First-principles data

formula, case, functional, remark, result
"IrCl3 + N2H4 → Ir(NH2)2Cl3 (gas phase, oxidative addition)", -, r2SCAN-D4//ωB97X-D3(BJ), "the same calculation in ωB97M-V missed its lab check on activation energies; DFT didn't confirm the whole path; part of the path wasn't followed, so the barrier may be higher; strong spin-orbit coupling is left out", enthalpy change at 298 K from the separated reactants to the singlet activated complex of step 2 of 2 -123.3 kJ mol⁻¹
gas-phase ligand exchange VOCl3 + Al(N(CH3)2)3 → VO(N(CH3)2)Cl2 + Al(N(CH3)2)2Cl, -, ωB97M-V//ωB97X-D3(BJ), not checked against measurements; one step's saddle wasn't found in DFT, enthalpy change at 298 K from the separated reactants to the singlet activated complex of step 1 of 2 -44.9 kJ mol⁻¹
gas-phase formation of RhH(PF3)2 and SiCl(CH3)3 from RhCl(PF3)2 and SiH(CH3)3 via ligand exchange, -, PBE0-D3(BJ)//ωB97X-D3(BJ), not checked against measurements; one step's saddle wasn't found in DFT, enthalpy change at 298 K from the separated reactants to the singlet activated complex of step 2 of 2 -68.4 kJ mol⁻¹
gas-phase formation of Rh(C2H5)F5 and Zn(C2H5)F from RhF6 and Zn(C2H5)2 via ligand exchange, -, PBE0-D3(BJ)//ωB97X-D3(BJ), not checked against measurements, "ΔH≠ at T = 298 K, quartet spin surface, step 1 of 2, relative to separated reactants -315.6 kJ mol⁻¹"
gas-phase silylation Pt(acac)2 + SiHCl3 → Pt(SiCl3)(acac) + Hacac, "Hacac: acetylacetone (enol), acac: acetylacetonate", ωB97M-V//ωB97X-D3(BJ), not checked against measurements, enthalpy change at 298 K from the separated reactants to the singlet activated complex of step 1 of 2 105.3 kJ mol⁻¹
gas-phase ligand exchange BBr3 + Al(N(CH3)2)3 → BBr2N(CH3)2 + Al(N(CH3)2)2Br, -, PBE0-D3(BJ)//ωB97X-D3(BJ), not checked against measurements, enthalpy change at 298 K from the separated reactants to the singlet activated complex of step 2 of 2 -183.2 kJ mol⁻¹
the gas-phase oxidative addition Rh(MeCp) + CH4 → RhH(MeCp)(CH3), -, PW6B95-D3(BJ)//ωB97X-D3(BJ), the same calculation in ωB97M-V missed its lab check on activation energies; DFT didn't confirm the whole path, H(TS) − H(separated reactants) at 298 K for triplet step 2 of 2 27.9 kJ mol⁻¹
gas-phase ligand exchange MoCp2Cl2 + AlH3 → MoHCpCl2 + AlH2Cp, -, r2SCAN-D4//ωB97X-D3(BJ), not checked against measurements, enthalpy change at 298 K from the separated reactants to the singlet activated complex of step 1 of 2 58.4 kJ mol⁻¹
gas-phase formation of WH2(O)2 and AlH2Cl from WH(O)2Cl and AlH3 via ligand exchange, -, CCSD(T)//ωB97X-D3(BJ), "not checked against measurements; its basis overbinds saddles with such heavy atoms, so the barrier is probably too low", enthalpy change at 298 K from the separated reactants to the singlet activated complex of step 1 of 2 -82.0 kJ mol⁻¹
gas-phase formation of BBr2I and AlBrI2 from BBr3 and AlI3 via ligand exchange, -, PBE0-D3(BJ)//ωB97X-D3(BJ), not checked against measurements, enthalpy change at 298 K from the separated reactants to the singlet activated complex of step 2 of 2 -23.8 kJ mol⁻¹
the gas-phase silylation PtCl2(CO)2 + SiHCl3 → Pt(SiCl3)Cl(CO)2 + HCl, -, ωB97M-V//ωB97X-D3(BJ), not checked against measurements; a lower saddle may exist, enthalpy change at 298 K from the separated reactants to the singlet activated complex of step 2 of 2 97.9 kJ mol⁻¹
the gas-phase protolysis RuCl2(CO)3 + N2H4 → Ru(NH2NH)Cl(CO)3 + HCl, -, CCSD(T)//ωB97X-D3(BJ), "the same calculation in ωB97M-V missed its lab check on activation energies; its basis overbinds saddles with such heavy atoms, so the barrier is probably too low", enthalpy change at 298 K from the separated reactants to the singlet activated complex of step 1 of 2 -28.4 kJ mol⁻¹